Relaxed structures from a DFT study of interstitial O near the interface of SiO2 on 4H-SiC(11-20)

They can include metastable forms and reference structures, such as a clean host or a free molecule. Learned potentials proposed many of the starting structures, and made any amorphous part.

A periodic cell (C80H4O58Si106), relaxed in r2SCAN:
248
Lattice="10.6618 0 0 0 10.0772 0 0.455 0.5969 26.1351" pbc="T T T"
C 8.067 2.114 0.532
Si 2.79 0.163 0.618
C 2.821 2.084 0.572
C 6.394 9.505 0.634
Si 8.089 0.211 0.707
Si 1.016 2.688 0.712
Si 4.585 5.201 0.749
C 4.544 7.086 0.667
C 10.031 7.229 0.718
Si 6.338 7.62 0.69
Si 6.308 2.736 0.826
C 0.948 4.571 0.764
Si 9.915 5.354 0.761
C 1.066 9.53 0.752
C 6.34 4.604 0.864
Si 1.161 7.68 0.879
Si 9.017 2.741 2.127
Si 0.115 0.189 2.215
Si 5.431 0.151 2.174
C 0.119 2.074 2.215
Si 3.677 2.674 2.192
C 3.677 4.56 2.249
C 7.269 7.11 2.24
Si 9.041 7.779 2.228
C 3.659 9.624 2.196
C 9.001 9.669 2.22
C 5.439 2.039 2.288
C 9.035 4.63 2.265
Si 1.909 5.183 2.283
Si 7.259 5.231 2.335
Si 3.71 7.723 2.253
C 1.972 7.052 2.366
Si 2.789 0.175 3.749
C 2.781 2.066 3.742
C 8.13 2.096 3.715
C 6.349 9.622 3.73
Si 8.12 0.202 3.756
Si 1.003 2.69 3.774
Si 6.345 2.688 3.799
C 1.015 4.572 3.811
C 6.347 4.577 3.829
Si 4.575 5.205 3.789
Si 9.911 5.222 3.804
C 4.605 7.106 3.777
C 9.911 7.125 3.779
Si 1.029 7.732 3.821
Si 6.374 7.738 3.774
C 1.015 9.623 3.759
Si 0.127 0.177 5.306
Si 5.458 0.172 5.291
C 0.123 2.068 5.312
C 5.458 2.064 5.325
Si 3.678 2.689 5.295
Si 9.013 2.701 5.289
C 3.684 4.579 5.322
C 9.017 4.588 5.33
Si 1.91 5.209 5.336
Si 7.241 5.214 5.346
C 1.917 7.107 5.344
C 7.25 7.11 5.316
Si 3.695 7.73 5.311
Si 9.02 7.741 5.316
C 3.682 9.619 5.292
C 9.008 9.632 5.297
Si 2.795 0.172 6.838
Si 8.124 0.178 6.841
C 2.791 2.067 6.835
C 8.124 2.072 6.836
C 4.582 7.106 6.844
Si 6.357 7.733 6.849
C 1.016 9.622 6.847
C 6.348 9.62 6.835
Si 1.014 2.692 6.856
Si 6.346 2.692 6.862
C 1.021 4.58 6.869
C 6.352 4.58 6.874
Si 4.577 5.21 6.859
Si 9.909 5.215 6.862
C 9.912 7.112 6.852
Si 1.026 7.733 6.868
C 5.458 2.066 8.399
C 10.787 2.07 8.401
Si 3.679 2.689 8.379
Si 9.012 2.694 8.385
C 3.689 4.577 8.393
C 9.021 4.583 8.393
Si 1.915 5.21 8.405
Si 7.246 5.212 8.402
C 1.918 7.107 8.399
C 7.249 7.107 8.383
Si 3.694 7.728 8.379
Si 9.024 7.734 8.389
C 3.683 9.617 8.378
C 9.012 9.623 8.38
Si 5.459 10.249 8.382
Si 10.789 10.253 8.391
C 2.788 2.06 9.907
C 8.121 2.068 9.925
Si 1.014 2.692 9.949
Si 6.345 2.689 9.943
C 1.03 4.579 9.944
C 6.361 4.578 9.939
Si 4.585 5.206 9.931
Si 9.917 5.212 9.926
C 4.591 7.1 9.903
C 9.922 7.107 9.922
Si 1.032 7.732 9.934
Si 6.366 7.73 9.919
C 1.013 9.624 9.932
C 6.346 9.62 9.922
Si 2.791 10.245 9.921
Si 8.123 10.25 9.921
Si 3.671 2.681 11.44
C 7.281 7.106 11.445
Si 3.706 7.714 11.434
C 5.447 2.067 11.487
C 10.775 2.081 11.51
Si 9.005 2.692 11.465
C 3.698 4.563 11.466
C 9.037 4.58 11.46
Si 1.932 5.211 11.481
Si 7.259 5.208 11.469
C 1.931 7.105 11.462
Si 9.052 7.736 11.463
C 3.679 9.604 11.459
C 9.008 9.623 11.457
Si 5.444 10.252 11.462
Si 10.784 10.259 11.477
C 2.74 2.035 12.92
C 4.651 7.036 12.905
C 8.087 2.047 12.997
Si 6.334 2.687 13.046
C 6.382 4.57 13.023
Si 4.601 5.159 13.011
Si 9.954 5.231 12.976
C 9.957 7.114 13.008
Si 1.076 7.743 13.016
Si 6.386 7.738 12.959
C 1.002 9.619 13.012
C 6.308 9.629 12.995
Si 2.769 10.232 12.996
Si 8.086 10.227 12.993
Si 1.023 2.725 13.06
C 1.085 4.622 13.054
Si 3.571 2.592 14.447
Si 8.98 2.729 14.444
Si 3.861 7.679 14.407
C 9.043 4.608 14.484
Si 7.294 5.298 14.499
C 2.078 7.206 14.538
C 7.266 7.157 14.503
Si 9.024 7.7 14.535
C 3.725 9.521 14.489
C 8.991 9.556 14.473
Si 10.7 10.217 14.513
C 5.36 2.036 14.575
C 10.725 2.035 14.578
C 3.729 4.496 14.596
Si 1.996 5.325 14.607
Si 5.454 10.217 14.593
H 8.501 9.935 15.378
H 2.872 2.077 15.64
O 4.763 7.254 15.741
O 0.966 5.056 15.836
O 3.065 9.476 15.816
O 6.205 9.454 15.847
O 5.471 2.69 15.89
O 6.447 4.999 15.862
Si 10.019 5.308 15.926
O 9.703 6.919 15.861
O 0.565 9.469 15.867
O 8.463 2.329 15.966
O 0.354 2.433 15.979
Si 4.996 4.285 15.994
Si 6.302 7.805 15.98
Si 1.786 8.408 15.967
Si 9.704 2.789 16.938
O 9.61 4.408 17.227
O 4.374 4.636 17.427
O 6.96 7.445 17.424
O 1.657 7.609 17.354
O 9.738 2.016 18.319
Si 1.722 7.849 18.948
Si 7.187 8.069 18.917
Si 4.559 4.353 18.998
O 8.612 8.849 18.969
O 5.884 8.996 19.14
O 3.27 8.204 19.207
O 3.891 2.953 19.35
O 0.608 8.955 19.338
O 6.121 4.312 19.378
O 3.962 0.479 19.677
O 3.827 5.498 19.849
O 1.426 6.531 19.846
Si 9.352 2.105 19.884
Si 4.454 9.06 19.872
Si 9.819 9.211 20.006
O 7.804 2.465 20.075
O 1.72 1.88 20.248
O 7.231 7.034 20.152
Si 3.329 1.789 20.283
O 9.661 0.658 20.484
Si 6.901 3.662 20.639
O 10.22 3.209 20.674
Si 2.512 5.739 20.76
Si 1.04 2.965 21.246
O 1.859 4.357 21.239
O 7.747 4.824 21.357
O 9.718 8.39 21.386
O 4.611 8.617 21.415
Si 7.192 6.313 21.602
O 5.882 3.12 21.743
O 3.682 1.867 21.859
O 3.026 6.593 22.045
O 5.672 6.333 22.178
Si 4.424 7.345 22.395
Si 5.027 2.147 22.683
O 8.128 6.966 22.749
O 1.091 2.364 22.752
Si 8.989 8.329 22.817
O 5.805 0.769 22.964
O 7.97 9.539 23.136
O 9.692 3.449 23.686
O 10.644 4.596 23.707
Si 7.085 0.554 23.928
O 4.426 7.882 23.918
O 7.839 1.985 23.997
Si 1.015 3.34 24.035
O 10.138 8.292 23.963
O 4.72 2.838 24.1
O 2.47 4.029 24.257
O 7.479 4.577 24.47
Si 8.439 3.258 24.774
Si 3.781 3.636 25.131
Si 3.962 8.355 25.379
Si 10.289 9.006 25.396
O 6.4 10.345 25.394
O 0.708 2.704 25.508
O 4.413 5.081 25.549
Si 7.744 5.79 25.54
O 7.459 7.414 25.498
O 0.931 10.016 25.533
O 3.843 9.992 25.477
O 9.112 10.119 25.514
O 9.352 5.568 25.688
O 2.463 7.76 25.695
H 6.008 2.876 25.798
H 1.934 5.556 26.025

A periodic cell (C80H4O58Si106), relaxed in r2SCAN:
248
Lattice="10.6618 0 0 0 10.0772 0 0.455 0.5969 26.1351" pbc="T T T"
C 8.131 2.119 0.514
Si 2.865 0.169 0.648
C 2.854 2.09 0.591
C 4.572 7.084 0.649
C 6.46 9.523 0.613
Si 8.165 0.21 0.69
Si 4.596 5.192 0.718
C 10.094 7.253 0.719
Si 6.368 7.629 0.659
Si 1.052 2.657 0.79
Si 6.357 2.727 0.77
C 0.971 4.553 0.793
C 6.359 4.598 0.826
Si 9.959 5.374 0.787
C 1.159 9.55 0.843
Si 1.216 7.695 0.928
Si 9.048 2.745 2.136
Si 5.494 0.158 2.17
Si 3.726 2.68 2.19
C 3.713 4.563 2.244
C 7.298 7.12 2.219
Si 9.077 7.788 2.221
C 3.728 9.625 2.212
C 9.054 9.675 2.222
Si 0.168 0.197 2.268
C 5.491 2.046 2.261
C 0.147 2.078 2.28
C 9.059 4.64 2.275
Si 1.942 5.177 2.303
Si 7.278 5.234 2.312
Si 3.755 7.722 2.254
C 2.019 7.044 2.397
C 2.82 2.071 3.744
C 8.16 2.101 3.72
C 6.394 9.626 3.731
Si 2.835 0.179 3.758
Si 8.16 0.208 3.756
Si 1.038 2.697 3.808
Si 6.378 2.693 3.785
C 1.043 4.576 3.829
C 6.376 4.583 3.817
Si 4.606 5.209 3.786
Si 9.936 5.226 3.813
C 4.643 7.109 3.779
C 9.942 7.13 3.78
Si 1.063 7.734 3.84
Si 6.41 7.742 3.767
C 1.06 9.623 3.795
Si 0.159 0.181 5.326
Si 5.492 0.177 5.288
C 0.15 2.071 5.335
C 5.486 2.07 5.317
Si 3.708 2.694 5.296
Si 9.039 2.705 5.296
C 3.71 4.584 5.321
C 9.041 4.592 5.337
Si 1.936 5.215 5.349
Si 7.265 5.218 5.341
C 7.278 7.115 5.314
Si 3.724 7.734 5.313
Si 9.047 7.746 5.317
C 3.717 9.623 5.3
C 9.04 9.638 5.302
C 1.946 7.11 5.361
Si 2.818 0.177 6.842
Si 8.147 0.183 6.842
C 2.813 2.072 6.836
C 8.144 2.077 6.839
C 4.604 7.11 6.847
Si 6.378 7.737 6.846
C 6.371 9.625 6.836
Si 1.035 2.697 6.871
Si 6.367 2.696 6.858
C 1.04 4.585 6.879
C 6.371 4.585 6.87
Si 4.597 5.215 6.86
Si 9.928 5.22 6.868
C 9.932 7.117 6.857
Si 1.047 7.738 6.879
C 1.04 9.626 6.864
C 5.472 2.072 8.395
C 10.8 2.075 8.411
Si 3.694 2.694 8.379
Si 9.025 2.699 8.39
C 3.702 4.582 8.394
C 9.034 4.587 8.398
Si 1.928 5.216 8.412
Si 7.258 5.217 8.402
C 1.932 7.112 8.408
C 7.263 7.112 8.384
Si 3.708 7.733 8.379
Si 9.037 7.739 8.391
C 3.699 9.621 8.382
C 9.027 9.628 8.385
Si 5.474 10.254 8.379
Si 10.804 10.258 8.399
C 2.795 2.066 9.906
C 8.127 2.073 9.928
Si 6.351 2.695 9.942
C 1.036 4.585 9.95
C 6.367 4.583 9.94
Si 4.591 5.211 9.932
Si 9.923 5.217 9.931
C 4.598 7.105 9.903
C 9.929 7.112 9.927
Si 1.038 7.738 9.938
Si 6.373 7.735 9.916
C 1.02 9.63 9.94
C 6.353 9.625 9.921
Si 2.798 10.25 9.92
Si 8.13 10.255 9.922
Si 1.02 2.698 9.957
Si 3.671 2.687 11.439
C 7.281 7.111 11.444
Si 3.704 7.72 11.428
C 5.447 2.073 11.485
C 10.774 2.087 11.517
Si 9.005 2.698 11.47
C 3.697 4.568 11.466
C 9.035 4.586 11.464
Si 1.93 5.217 11.486
Si 7.258 5.214 11.472
C 1.929 7.111 11.466
Si 9.05 7.742 11.465
C 3.679 9.61 11.459
C 9.008 9.629 11.46
Si 5.444 10.258 11.457
Si 10.783 10.266 11.48
C 2.732 2.041 12.916
C 4.644 7.041 12.897
C 8.084 2.054 13.004
Si 6.329 2.694 13.045
C 6.374 4.576 13.026
Si 4.593 5.164 13.011
Si 9.943 5.237 12.982
C 9.946 7.119 13.012
Si 1.064 7.75 13.014
Si 6.378 7.744 12.95
C 0.992 9.626 13.015
C 6.302 9.635 12.99
Si 2.758 10.24 12.992
Si 8.08 10.234 12.993
Si 1.015 2.731 13.069
C 1.075 4.628 13.056
Si 3.56 2.598 14.442
Si 3.836 7.686 14.384
Si 8.969 2.736 14.458
C 9.025 4.616 14.492
Si 7.271 5.301 14.511
C 2.059 7.21 14.529
C 7.249 7.161 14.496
Si 9.008 7.707 14.537
C 3.708 9.527 14.481
C 8.979 9.563 14.475
Si 10.689 10.225 14.518
C 5.349 2.044 14.57
C 10.716 2.044 14.597
C 3.714 4.502 14.593
Si 1.982 5.33 14.605
Si 5.436 10.227 14.578
H 8.487 9.942 15.379
H 2.862 2.082 15.634
O 4.725 7.255 15.717
O 0.95 5.062 15.834
O 3.049 9.476 15.81
O 6.18 9.462 15.832
O 5.457 2.694 15.888
O 6.408 5.011 15.872
Si 10.004 5.318 15.929
O 9.682 6.928 15.866
Si 6.257 7.813 15.942
O 0.551 9.476 15.871
O 8.45 2.34 15.983
O 0.337 2.432 16.007
Si 4.961 4.284 16.003
Si 1.768 8.409 15.956
Si 9.685 2.805 16.962
O 9.597 4.426 17.235
O 1.609 7.59 17.327
O 4.282 4.588 17.427
O 6.855 7.447 17.396
O 9.698 2.066 18.366
Si 1.601 7.737 18.93
Si 7.001 8.106 18.869
O 8.439 8.859 18.938
Si 4.433 4.232 18.99
O 5.693 9.046 19.08
O 3.943 2.736 19.275
O 3.171 7.961 19.263
O 0.478 8.848 19.313
O 5.997 4.304 19.363
O 3.524 10.368 19.623
O 1.238 6.4 19.776
Si 4.269 8.982 19.845
Si 9.253 2.066 19.918
O 3.569 5.229 19.898
Si 9.682 9.147 19.954
O 7.698 2.44 20.075
O 6.957 7.024 20.052
Si 3.218 1.705 20.258
O 1.638 2.012 20.281
O 9.573 0.592 20.45
Si 6.796 3.654 20.612
O 10.06 3.122 20.828
Si 2.298 5.681 20.784
O 7.61 4.865 21.297
O 9.506 8.274 21.295
Si 0.903 2.953 21.366
O 4.521 8.614 21.401
O 1.587 4.41 21.462
Si 6.877 6.289 21.482
O 5.766 3.164 21.728
O 3.683 1.712 21.806
O 5.351 6.193 22.02
O 2.803 6.667 21.976
Si 4.237 7.33 22.351
O 7.615 7.101 22.649
Si 4.968 2.146 22.666
Si 8.724 8.246 22.692
O 1.011 2.267 22.839
O 5.896 0.878 22.991
O 8.067 9.631 23.138
O 9.742 7.607 23.825
Si 7.205 0.677 23.921
O 8.066 2.053 23.923
O 4.344 7.846 23.882
O 10.829 8.618 23.876
O 4.532 2.863 24.035
O 10.054 3.789 24.037
Si 0.871 3.151 24.186
O 2.249 4.025 24.345
O 7.613 4.587 24.43
Si 8.658 3.323 24.739
Si 3.664 3.661 25.123
Si 3.974 8.353 25.369
Si 10.448 9.071 25.415
O 6.507 10.471 25.382
O 4.353 5.088 25.527
Si 7.79 5.796 25.523
O 7.459 7.411 25.471
O 3.901 9.995 25.489
O 9.193 10.091 25.497
O 1.033 10.104 25.644
O 0.756 2.509 25.669
H 6.038 2.891 25.741
O 9.392 5.62 25.724
O 2.484 7.778 25.727
H 1.957 5.541 26.058

A periodic cell (C80H4O58Si106), relaxed in r2SCAN:
248
Lattice="10.6618 0 0 0 10.0772 0 0.455 0.5969 26.1351" pbc="T T T"
C 8.134 2.105 0.527
Si 2.839 0.155 0.637
C 2.854 2.076 0.594
C 6.448 9.514 0.603
Si 8.15 0.198 0.702
Si 4.599 5.186 0.73
C 4.579 7.076 0.665
Si 6.371 7.619 0.665
Si 1.048 2.63 0.78
Si 6.358 2.718 0.774
C 0.962 4.526 0.797
C 6.362 4.589 0.826
Si 9.95 5.344 0.825
C 10.096 7.209 0.848
C 1.129 9.512 0.803
Si 1.223 7.664 0.939
Si 9.044 2.723 2.149
Si 5.477 0.147 2.163
Si 3.724 2.665 2.193
C 7.293 7.104 2.234
C 3.707 9.613 2.208
C 9.038 9.656 2.235
Si 0.153 0.17 2.25
C 5.488 2.034 2.263
C 0.144 2.052 2.273
C 3.712 4.548 2.251
C 9.049 4.611 2.296
Si 1.94 5.156 2.307
Si 7.272 5.218 2.32
Si 3.754 7.709 2.264
Si 9.067 7.767 2.288
C 2.024 7.023 2.41
C 2.815 2.056 3.746
C 8.153 2.084 3.73
C 6.38 9.612 3.729
Si 2.824 0.164 3.758
Si 8.148 0.194 3.766
Si 1.033 2.677 3.805
Si 6.372 2.679 3.79
C 1.038 4.558 3.833
C 6.37 4.568 3.824
Si 4.6 5.196 3.793
Si 9.93 5.207 3.829
C 4.638 7.095 3.79
C 9.937 7.11 3.824
Si 1.059 7.715 3.848
Si 6.402 7.728 3.777
C 1.05 9.605 3.784
Si 0.15 0.165 5.322
Si 5.482 0.164 5.289
C 0.144 2.055 5.334
C 5.48 2.057 5.32
Si 3.701 2.68 5.299
Si 9.033 2.69 5.302
C 3.705 4.57 5.326
C 9.034 4.575 5.348
Si 7.26 5.205 5.347
C 7.272 7.101 5.323
Si 3.718 7.721 5.319
Si 9.041 7.731 5.342
C 3.707 9.609 5.301
C 9.03 9.623 5.309
Si 1.931 5.2 5.353
C 1.942 7.095 5.368
Si 2.811 0.165 6.843
Si 8.139 0.171 6.848
C 2.807 2.059 6.838
C 8.137 2.064 6.844
C 6.364 9.613 6.837
Si 1.03 2.684 6.87
Si 6.361 2.684 6.861
C 1.036 4.572 6.882
C 6.366 4.573 6.874
Si 4.592 5.203 6.863
Si 9.923 5.207 6.876
C 4.599 7.098 6.852
C 9.928 7.104 6.874
Si 1.042 7.725 6.884
Si 6.372 7.725 6.852
C 1.033 9.613 6.862
C 5.467 2.061 8.398
C 10.796 2.064 8.41
Si 3.689 2.683 8.38
Si 9.021 2.688 8.392
C 3.699 4.572 8.396
C 9.029 4.576 8.402
Si 1.925 5.205 8.413
Si 7.255 5.207 8.405
C 1.929 7.101 8.411
C 7.259 7.102 8.388
Si 3.704 7.723 8.382
Si 9.033 7.729 8.4
C 3.693 9.611 8.382
C 9.022 9.617 8.388
Si 5.468 10.244 8.381
Si 10.798 10.248 8.398
C 2.791 2.057 9.906
C 8.123 2.065 9.929
Si 6.348 2.686 9.943
C 1.033 4.575 9.949
C 6.364 4.574 9.94
Si 4.589 5.202 9.932
Si 9.921 5.208 9.932
C 4.596 7.096 9.904
C 9.926 7.104 9.932
Si 1.035 7.729 9.939
Si 6.369 7.727 9.918
C 1.016 9.621 9.939
C 6.35 9.616 9.922
Si 2.795 10.242 9.92
Si 8.126 10.247 9.924
Si 1.017 2.689 9.955
Si 3.669 2.679 11.438
C 7.28 7.104 11.445
Si 3.703 7.713 11.427
C 5.445 2.066 11.485
C 10.772 2.08 11.513
Si 9.003 2.692 11.468
C 3.696 4.561 11.464
C 9.034 4.579 11.462
Si 1.93 5.21 11.483
Si 7.257 5.207 11.47
C 1.928 7.104 11.464
Si 9.048 7.736 11.466
C 3.677 9.602 11.458
C 9.006 9.623 11.461
Si 5.442 10.251 11.458
Si 10.781 10.259 11.479
C 2.732 2.035 12.915
C 4.645 7.035 12.893
C 8.081 2.05 13
Si 6.327 2.688 13.044
C 6.374 4.57 13.023
Si 4.594 5.158 13.006
Si 9.945 5.234 12.976
C 9.945 7.117 13.01
Si 1.063 7.745 13.011
Si 6.378 7.739 12.95
C 0.992 9.622 13.015
C 6.302 9.63 12.99
Si 2.758 10.234 12.99
Si 8.079 10.23 12.993
Si 1.015 2.726 13.063
C 1.076 4.622 13.052
Si 3.561 2.593 14.442
Si 8.971 2.736 14.447
Si 3.836 7.68 14.378
C 9.031 4.617 14.483
Si 7.277 5.298 14.501
C 2.061 7.205 14.52
C 7.25 7.158 14.497
Si 9.007 7.71 14.532
C 3.71 9.521 14.477
C 8.979 9.564 14.476
Si 10.692 10.22 14.52
C 5.349 2.039 14.571
C 10.717 2.041 14.587
C 3.716 4.497 14.587
Si 1.985 5.326 14.599
Si 5.438 10.22 14.581
H 8.487 9.939 15.381
H 2.861 2.078 15.634
O 4.722 7.243 15.709
O 0.952 5.069 15.828
O 3.051 9.47 15.805
O 6.178 9.45 15.833
O 5.454 2.692 15.888
O 6.42 5.002 15.862
Si 10.008 5.332 15.916
O 9.686 6.939 15.861
Si 6.252 7.8 15.947
O 0.555 9.464 15.871
O 0.34 2.45 15.989
O 8.452 2.35 15.974
Si 4.97 4.286 15.992
Si 1.775 8.397 15.952
Si 9.69 2.833 16.937
O 9.591 4.45 17.221
O 1.648 7.564 17.32
O 4.308 4.623 17.414
O 6.82 7.426 17.412
O 9.725 2.116 18.345
O 8.435 9.033 18.684
Si 7.041 8.19 18.828
Si 1.633 7.822 18.913
Si 4.476 4.306 18.981
O 5.721 9.108 19.059
O 3.204 8.055 19.235
O 0.504 8.972 19.159
O 4.054 2.791 19.273
O 6.026 4.447 19.386
O 3.559 10.443 19.645
Si 9.676 9.288 19.715
Si 4.308 9.056 19.84
Si 9.27 2.164 19.89
O 3.561 5.283 19.856
O 1.275 6.556 19.867
O 7.718 2.547 20.043
O 7.109 7.19 20.09
O 1.706 2.14 20.247
Si 3.278 1.796 20.252
O 9.587 0.675 20.38
Si 6.842 3.772 20.611
O 10.099 3.201 20.797
Si 2.35 5.764 20.804
O 9.362 8.345 20.955
Si 0.941 3.044 21.343
O 7.731 4.946 21.254
O 4.571 8.684 21.392
O 1.602 4.508 21.477
Si 7.139 6.419 21.517
O 3.739 1.828 21.798
O 5.844 3.281 21.762
O 2.987 6.659 21.998
O 5.628 6.388 22.115
Si 4.384 7.4 22.363
Si 8.95 8.415 22.496
Si 5.032 2.231 22.661
O 8.086 7.065 22.667
O 1.027 2.314 22.796
O 5.938 0.942 22.962
O 10.497 8.498 23.07
O 8.052 9.608 23.091
Si 7.228 0.666 23.9
O 8.118 2.026 23.94
O 4.402 7.9 23.9
O 4.574 2.9 24.047
O 10.075 3.787 24.072
Si 0.889 3.137 24.18
O 2.26 4.016 24.354
O 7.629 4.567 24.441
O 10.324 7.834 24.366
Si 8.677 3.308 24.757
Si 3.673 3.661 25.133
Si 3.984 8.347 25.386
O 6.515 10.447 25.357
O 4.348 5.091 25.543
Si 7.798 5.792 25.522
O 7.471 7.409 25.474
Si 10.358 8.953 25.549
O 3.898 9.988 25.494
O 9.182 10.06 25.518
O 0.79 2.447 25.647
O 0.994 9.959 25.587
H 6.047 2.871 25.745
O 9.399 5.634 25.736
O 2.502 7.742 25.743
H 1.934 5.525 26.059

A periodic cell (C80H4O58Si106, net moment 2 μB), relaxed in r2SCAN:
248
Lattice="10.6618 0 0 0 10.0772 0 0.455 0.5969 26.1351" pbc="T T T"
C 8.058 2.094 0.542
Si 2.796 0.185 0.616
C 2.837 2.083 0.591
C 6.392 9.481 0.635
Si 8.083 0.215 0.705
Si 1.029 2.7 0.699
Si 4.582 5.186 0.739
Si 9.925 5.341 0.734
C 4.542 7.078 0.67
C 10.031 7.226 0.715
Si 6.34 7.596 0.683
C 1.061 9.536 0.738
Si 6.313 2.717 0.819
C 0.967 4.584 0.783
C 6.338 4.588 0.863
Si 1.153 7.658 0.883
Si 9.019 2.723 2.104
Si 5.434 0.145 2.171
Si 0.107 0.187 2.232
C 0.131 2.067 2.222
Si 3.684 2.668 2.191
C 7.274 7.093 2.24
Si 3.717 7.719 2.249
Si 9.039 7.766 2.226
C 3.658 9.617 2.196
C 9.001 9.657 2.222
C 5.443 2.031 2.3
C 3.685 4.557 2.259
C 9.043 4.617 2.255
Si 1.917 5.18 2.284
Si 7.262 5.212 2.322
C 1.978 7.056 2.374
Si 2.796 0.171 3.749
C 8.138 2.087 3.718
C 6.353 9.61 3.731
Si 8.122 0.196 3.757
C 2.788 2.06 3.751
Si 1.011 2.683 3.772
Si 6.351 2.678 3.796
C 1.022 4.566 3.815
C 6.356 4.567 3.831
Si 4.582 5.198 3.786
Si 9.915 5.209 3.792
C 4.61 7.098 3.779
C 9.916 7.114 3.778
Si 1.032 7.725 3.825
Si 6.38 7.726 3.77
C 1.019 9.615 3.762
Si 0.13 0.172 5.308
Si 5.464 0.164 5.289
C 0.129 2.061 5.317
C 5.464 2.055 5.331
Si 3.685 2.682 5.294
Si 9.018 2.694 5.283
C 3.692 4.572 5.325
C 9.024 4.58 5.329
Si 1.918 5.202 5.335
Si 7.248 5.205 5.341
C 1.924 7.099 5.348
C 7.256 7.101 5.317
Si 3.702 7.722 5.308
Si 9.026 7.73 5.312
C 3.688 9.611 5.294
C 9.013 9.622 5.298
Si 2.802 0.165 6.837
Si 8.13 0.17 6.84
C 2.798 2.059 6.838
C 8.131 2.064 6.837
C 4.589 7.098 6.845
Si 6.364 7.724 6.847
C 1.023 9.614 6.848
C 6.355 9.612 6.836
Si 1.022 2.686 6.854
Si 6.353 2.684 6.859
C 1.028 4.573 6.872
C 6.359 4.573 6.875
Si 4.584 5.203 6.856
Si 9.916 5.207 6.857
C 9.919 7.104 6.852
Si 1.033 7.725 6.868
C 5.463 2.058 8.4
C 10.793 2.062 8.401
Si 3.686 2.683 8.375
Si 9.019 2.688 8.38
C 3.696 4.571 8.395
C 9.028 4.575 8.393
Si 1.922 5.204 8.402
Si 7.253 5.206 8.398
C 1.925 7.1 8.401
C 7.257 7.1 8.385
Si 3.701 7.721 8.377
Si 9.031 7.726 8.387
C 3.69 9.609 8.379
C 9.02 9.615 8.38
Si 5.466 10.241 8.38
Si 10.796 10.246 8.388
C 2.793 2.054 9.906
C 8.127 2.061 9.924
Si 1.02 2.687 9.943
Si 6.352 2.684 9.937
C 1.037 4.573 9.945
C 6.368 4.571 9.939
Si 4.592 5.2 9.927
Si 9.924 5.206 9.923
C 4.599 7.093 9.904
C 9.93 7.1 9.923
Si 1.04 7.725 9.933
Si 6.374 7.723 9.918
C 1.02 9.617 9.93
C 6.354 9.612 9.922
Si 2.798 10.238 9.918
Si 8.13 10.242 9.919
Si 3.676 2.677 11.432
C 7.288 7.098 11.447
Si 3.712 7.708 11.433
C 5.451 2.059 11.484
C 10.781 2.075 11.506
Si 9.01 2.688 11.459
C 3.705 4.558 11.464
C 9.043 4.574 11.459
Si 1.938 5.207 11.479
Si 7.267 5.202 11.466
C 1.938 7.1 11.464
Si 9.06 7.73 11.463
C 3.687 9.598 11.458
C 9.016 9.617 11.456
Si 5.451 10.244 11.459
Si 10.791 10.253 11.472
C 2.747 2.03 12.915
C 4.657 7.032 12.907
C 8.088 2.039 12.995
Si 6.338 2.684 13.03
C 6.387 4.562 13.023
Si 4.607 5.155 13.007
Si 9.961 5.227 12.976
C 9.963 7.109 13.009
Si 1.083 7.739 13.018
Si 6.395 7.729 12.961
C 1.01 9.614 13.006
C 6.316 9.621 12.992
Si 2.775 10.228 12.991
Si 8.094 10.219 12.991
Si 1.027 2.723 13.051
C 1.093 4.619 13.053
Si 3.567 2.595 14.441
Si 8.986 2.727 14.437
Si 3.87 7.672 14.411
C 9.05 4.604 14.482
Si 7.301 5.29 14.501
C 7.271 7.149 14.507
C 2.086 7.209 14.544
Si 9.031 7.693 14.539
C 3.729 9.523 14.49
C 8.997 9.55 14.471
Si 10.707 10.214 14.504
C 5.366 2.026 14.586
C 10.733 2.032 14.561
C 3.736 4.492 14.591
Si 2.002 5.325 14.608
Si 5.473 10.203 14.591
H 8.514 9.932 15.379
H 2.882 2.076 15.639
O 4.769 7.249 15.742
O 0.974 5.057 15.836
O 6.214 9.445 15.846
O 3.077 9.483 15.809
O 5.491 2.682 15.872
O 6.452 4.982 15.861
Si 10.025 5.299 15.931
O 9.709 6.911 15.862
O 0.577 9.48 15.858
O 8.476 2.316 15.953
O 0.367 2.435 15.952
Si 4.994 4.286 15.997
Si 6.309 7.796 15.991
Si 1.793 8.416 15.979
Si 9.72 2.769 16.929
O 9.618 4.387 17.221
O 4.352 4.622 17.411
O 6.958 7.432 17.43
O 1.657 7.645 17.374
O 9.772 1.966 18.286
Si 7.14 8.08 18.928
Si 4.492 4.419 19.008
Si 1.66 7.961 18.967
O 8.535 8.905 18.973
O 5.814 8.978 19.097
O 3.171 8.418 19.235
O 0.506 9.044 19.281
O 3.799 3.044 19.392
O 6.046 4.375 19.405
O 4.087 0.607 19.807
Si 9.334 2.147 19.837
O 3.763 5.632 19.76
O 7.786 2.546 19.918
O 1.377 6.665 19.886
Si 4.434 9.139 19.908
Si 9.743 9.274 20.007
O 7.206 7.055 20.166
O 1.693 1.877 20.304
Si 3.303 1.869 20.359
O 9.571 0.714 20.503
O 10.199 3.273 20.576
Si 6.878 3.673 20.605
Si 2.47 5.814 20.736
O 1.84 4.403 21.098
Si 0.995 3.033 21.234
O 7.726 4.822 21.341
O 9.677 8.434 21.375
O 4.62 8.607 21.415
Si 7.183 6.309 21.608
O 5.929 3.032 21.711
O 3.631 1.998 21.934
O 3.023 6.603 22.041
O 5.667 6.325 22.191
Si 4.42 7.341 22.398
Si 5.021 2.165 22.71
O 0.985 2.557 22.747
O 8.139 6.951 22.743
Si 8.965 8.335 22.814
O 5.71 0.73 22.982
O 7.91 9.51 23.149
O 0.657 5.218 23.846
O 9.75 3.495 23.886
O 4.423 7.886 23.921
O 10.13 8.321 23.947
Si 7.008 10.601 23.924
O 7.729 1.952 24.02
Si 0.773 3.563 24.045
O 4.808 2.883 24.128
O 2.459 3.893 24.26
O 7.457 4.534 24.482
Si 8.46 3.208 24.719
Si 3.763 3.623 25.109
Si 3.963 8.357 25.379
Si 10.274 8.993 25.392
O 6.369 10.267 25.404
O 0.684 2.773 25.543
Si 7.744 5.754 25.521
O 7.448 7.388 25.495
O 3.826 9.993 25.482
O 9.128 10.125 25.523
O 4.387 5.077 25.558
O 0.929 10.029 25.562
O 9.352 5.59 25.674
O 2.459 7.774 25.699
H 5.995 2.828 25.822
H 1.941 5.543 26.025
